DFT results

* fluorinated α-Al2O3(0001), with 10.2 F per nm², reaction AlBr* + F* + SiBr4(g) → AlBr2* + SiFBr3(g) at a top Al atom (originally bonded to 3 F and 3 O), in a rebuilt form of the surface, 1.37 nm² cell: ωB97M-V//r²SCAN+rVV10 (remark: not checked against measurements; the surface has many rebuilt forms, and lower ones may exist) reaction energy of the ligand's uptake -0.08 eV
* α-cristobalite SiO2(101) with 4.9 single silanols per nm², band of the O-C stretch of CH2 bonded to C and O (mixed with the C-C stretch of CH3 bonded to C; the 3rd highest in wavenumber of 3 such; one mode per cell) at the reacting site after the step O-H* + Hf(OEt)4 → O-Hf(OEt)3* + EtOH, 1.6 nm² cell: GGA-PBEsol (remark: not checked against measurements; the product may have lower forms; rough, from few k-points) infrared intensity (per cell, summed over both in-plane directions) 160 km/mol
* SiO2 on 4H-SiC(11-20), C atom (bonded to 1 H at 1.09 Å and 3 Si at 1.86 to 1.87 Å; bonded to the added H; 0.7 Å into the 4H-SiC from the interface) at a Si vacancy with added 2 H (charge 0; 2.1 Å into the 4H-SiC from the interface) in a stack: HSE06 ΔSCF (remark: atoms' shifts narrowly missed their lab check; one small model of the interface) core-level C 1s binding-energy shift (relative to the mean line inside the 4H-SiC without the defect) 0.21 eV
* [Zr(H2PO4)(OH)(H2O)6]^2+ + H3PO4 <=> [Zr(H2PO4)2(H2O)6]^2+ + H2O (aqueous), ligand, in any protonation state: phosphate: PBE0-D3(BJ)/SMD//B3LYP-D4 with no outer waters (remark: not checked against measurements, and ωB97M-V/SMD's mean absolute error on binding constants is 9.3 log units) log10 of the equilibrium constant at 25 °C 9.0
* MgO [Fm-3m], Ge on Mg's site, net spin 1 μB at charge +1 and 0 μB at charge 0: DD-r²SCAN (remark: one charge is never the lowest (negative U)) transition level above valence band (+1/0) 4.92 eV, transition level below conduction band (+1/0) 3.71 eV
* aqueous-phase scission of the germanium–oxygen bond in Ge(SiH3)3-OH (a molecular model for SiGe) by the F⁻ ion, 1 M etchant, 3 more waters treated explicitly, associative channel: LC-ωPBE-D3(BJ)/SMD//B3LYP-D4 (remark: this method missed its lab check; in ωB97M-V/SMD it lies below a neighboring minimum, so is no barrier from that side) Gibbs energy of the second transition state relative to the separated reactants (H transfer, 25 °C) 72.2 kJ/mol, Gibbs energy of the third transition state relative to the separated reactants (Ge-O breaks and H transfer, 25 °C) 85.2 kJ/mol
* amorphous In-Ga-O with In:Ga = 1:2, O atom (bonded to 1 In and 2 Ga at 1.82 to 2.05 Å), pristine, quenched model 8: r²SCAN with semicore states (remark: such values missed their lab check; a learned potential made the glass) quadrupole coupling C_Q of ¹⁷O 4.84 MHz
* hydroxylated anatase TiO2(001) surface (4.7 terminal OH/nm²), surface Ti atom (bonded to 6 O; 1.5 Å below the adsorbate-free surface's top heavy atom) beside reacted NF3 (split into NO (with O from the slab, with no bond to the surface) and 3 × F (on Ti)), adsorbate coverage of 0.78 per nm²: PBEsol ΔSCF on r²SCAN+rVV10 geometries (remark: its lab check passed, but had no case like this; the real surface's full reconstruction is left out; other products may be lower; less sure for a transition metal in a compound) core-level Ti 2p3/2 binding-energy shift (relative to the substrate's own line) -0.04 eV